Simulation summary

According to HSE06 on r2SCAN+rVV10 geometries, a vacuum-separated HfO2 (011) slab containing 8 cation planes and constructed from the non-centrosymmetric orthorhombic structure (space group Pca2_1) (P ∥ c, F⁻(ads) on the P+ face and substitutional F_O on the P− face, 1 of each per 37 Å² cell) (remark: this method missed its lab check; the k-mesh can miss a band edge) has an ionisation potential from the bulk valence band maximum at the positively polarised face of 9.58 eV and a bulk-based ionization potential (IP) of the negative polar face of 7.34 eV.

At the r2SCAN+rVV10 level, vacancy-compensated Cd-doped HfO2 (monoclinic, P21/c) with 3.12% Cd on cation sites and 1.56% vacancies on O sites (fully relaxed, single Hf31CdO63 SQS) (remark: not checked against measurements) shows a tr(ε_∞)/3 of 4.55.

At the DFT-HSE06 level, the Zn–vacancy pair (Zn_Si–V_Si) in diamond cubic silicon (global-minimum configuration found for each charge state) shows a relaxation volume (charge state -1, electron reservoir at the VBM) of -23.7 Å^3, a relaxation volume at charge -1, Fermi level at the bottom of the conduction band of -20.8 Å^3, a biaxial strain coefficient of the defect formation energy ((001) plane, tensile positive), lowest value over all orientations, charge state -1, Fermi energy at the valence-band edge of 173 meV/%, a largest (most positive) strain derivative of the formation energy among defect orientations, (001) biaxial tension, charge state -1, Fermi level at the valence band maximum of 200 meV/%, a dE_f/dε for uniaxial stress ∥ [110] (ε > 0 in tension, q = -1, E_F = E_VBM, min. over orientations) of 16 meV/% and a maximum strain derivative of the defect formation energy over orientations, uniaxial tension along [110], charge state -1, Fermi level at the VBM of 146 meV/%.

At the DFT-HSE06 level, the vacancy–H complex (V_O–H_i) in α-quartz silica (global-minimum configuration found for each charge state) (remark: not checked against measurements) shows a relaxation volume (charge state -1, electron reservoir at the VBM) of -4.8 Å^3, a relaxation volume at charge -1, Fermi level at the bottom of the conduction band of -21.6 Å^3, a ∂E^f/∂ε_biax, (001) plane, tensile ε > 0, q = -1, E_F = VBM of 11 meV/%, a dE_f/dε for uniaxial stress ∥ [100] (ε > 0 in tension, q = -1, E_F = E_VBM, min. over orientations) of -4 meV/% and a maximum strain derivative of the defect formation energy over orientations, uniaxial tension along [100], charge state -1, Fermi level at the VBM of 14 meV/%.

At the DFT-HSE06 level, near-interfacial V_O defect with one N atom added, a-Al2O3 on a-InGaZnO4 (0.4 Å from interface 2 on the amorphous Al2O3 side) (remark: one site in one model) shows a total spin magnetic moment (q = 0) of 1 Bohr magnetons, a d(N–Al), shortest bond of the N atom, q = 0 of 1.856 Å, an IAO charge of the N atom, charge state 0 of -0.76 e and a largest Hirshfeld atomic magnetic moment, on N, in charge state 0 of 0.67 Bohr magnetons.

According to RPBE on r2SCAN geometries, In on Ru's site at the coherent twin boundary on (10-12) in Ru (P63/mmc) (remark: not checked against measurements; the reference site may not be converged) has a segregation energy at the smaller site in the fault plane (negative = bound) of 0.097 eV and a segregation energy at the lowest-energy site near the fault (negative = bound) of -0.593 eV.

At the r2SCAN on HSE06 geometries level, interstitial W in 4H-SiC (P63mc) (4H polytype, charge +3, spin 1/2, about Cs symmetry, nucleus: Si with 4 C at 1.77 to 2.04 Å and 1 W at 2.33 Å, 2.33 Å from the atom with the most spin, mean of 2 alike) shows a spin-up minus spin-down electron count in the atom's Voronoi cell of 0.032 electrons.

At the r2SCAN + T-matrix and Boltzmann transport level, a Sn-for-Ga substitution (Sn_Ga) in cubic gallium phosphide (charge +1, defect conc. 1E20 cm-3, w/o free-carrier scattering) (remark: this method missed its lab check on dopants that give free carriers; the defect's scattering is probably a little low) shows a suppression of the phonon thermal conductivity at 300 K of 44 % and an additional thermal resistivity at 300 K of 7.5 m K/kW.

At the transition-state theory on HSE06-D3(BJ)//r2SCAN+rVV10 level, the ligand transfer O* + MoF6 → O-MoF5* + F*, which hands F to a top Zn atom (originally bonded to 3 O) on clean w-ZnO(10-10) (surface unit cell of 1.34 nm²) (remark: not checked against measurements; a higher saddle may lie on the way; the saddle may be that of another motion) shows a common logarithm of the elementary-step rate constant in s⁻¹ at 150 °C, referenced to the adsorbed state of 9.1, a common logarithm of the elementary-step rate constant in s⁻¹ at 250 °C, referenced to the adsorbed state of 9.9 and a common logarithm of the elementary-step rate constant in s⁻¹ at 350 °C, referenced to the adsorbed state of 10.4.

According to DFT-r2SCAN, a Zn atom (bonded to 4 O; 3.96 Å from the defect) at an O vacancy (charge +2; the missing O was bonded to 1 In and 2 Zn; nearest metals In at 2.2 Å, Zn at 2.4 Å, Zn at 2.5 Å, Ga at 2.7 Å and Ga at 2.8 Å) in am-InGaZnO4 (remark: not checked against measurements; a learned potential made the glass; without the cell's charged background, about 0.2 eV higher per unit of positive charge; with the core hole its sign may differ) has an initial-state ΔBE(Zn 1s) vs. the Zn mean in the defect-free film of 0.09 eV and an initial-state ΔBE(Zn 1s) vs. the same atom without the defect of 0.03 eV.

At the scalar-relativistic r2SCAN level, an isolated neutral Zn–Kr atom pair (lowest-energy electronic state found) shows a HOMO eigenvalue at an interatomic distance of 0.6 Å of -2.77 eV, a HOMO eigenvalue at an interatomic distance of 0.7 Å of -2.82 eV, a HOMO eigenvalue at an interatomic distance of 0.8 Å of -3.04 eV, a HOMO eigenvalue at an interatomic distance of 0.9 Å of -3.32 eV, a HOMO eigenvalue at an interatomic distance of 1 Å of -3.50 eV and a HOMO eigenvalue at an interatomic distance of 1.1 Å of -3.60 eV.

At the PBE0-D3(BJ) on r2SCAN+rVV10 geometries level, the reaction Al-O + HBr → Al-Br + H-O of one molecule with one Al-O bond in Al2O3 in non-crystalline form (attack at the Al of one AlO5 unit, on a typical 1.91 Å bond whose leaving O is shared by 4 Al at 91°, 92° and 156° to it) (remark: a learned potential made the glass) shows a computed HOMO–LUMO gap at Γ of the initial molecule-free cell of 6.40 eV.

According to LAK on r2SCAN geometries, a Zn atom (bonded to 4 O; 3.20 Å from the defect) at an O vacancy holding one H (charge +1; as H on metal; the missing O was bonded to 4 Zn; nearest metals Zn at 1.9 Å, Zn at 2.0 Å, Zn at 2.0 Å, Zn at 2.8 Å and Zn at 3.1 Å) in amorphous In-Zn oxide (In:Zn = 1:5) (remark: such values missed their lab check; a learned potential made the glass) has a ⁶⁷Zn C_Q of 17.0 MHz.

According to rev-vdW-DF2, MoF6/Mo(111) has a nearest surface Mo distance from adsorbate F of 2.08 Å and a longest molybdenum-fluorine bond length in the adsorbate of 2.08 Å.

According to DFT-HSE06, an O vacancy near the interface of HfO2/SiO2 on the Si(001) substrate (first SiO2/a-HfO2 interface (no. 2), 1.6 Å inside the HfO2, site coordination 3 Hf) (remark: one site in one model; one charge is only metastable; the glass itself may hold the carrier; the defect moves or rebonds away from this site; a lower structure may be missing; this method missed its lab check; includes rebonding) has an offset ΔQ of the potential energy minima in the configuration coordinate diagram, +2/0 of 19.3 amu^½ Å.

At the PBEsol on r2SCAN+rVV10 geometries level, perovskite CaTiO3 with 2 Al for Ti and 1 O vacancy in 8 formula units (lowest arrangement found, stress-free, space group P1, pseudocubic axes a ≤ b ≤ c) (remark: not checked against measurements) shows an average aluminum Born charge along a of 3.98 e, an average Born effective charge of Al along the b axis of 4.02 e, a ⟨Z*_cc⟩ of Al of 2.09 e, an average oxygen Born charge along a of -2.84 e, an average Born effective charge of O along the b axis of -2.85 e and a ⟨Z*_cc⟩ of O of -2.87 e.